We ran DFT (PBEsol) on KHClI in #6 (under 2 GPa) and found that its V/N is 26 A^3/atom.